{"compound": "Co8S9Cl60", "space_group": "C2", "method": "r²SCAN", "mean atomic volume [Å³ per atom]": 24.2}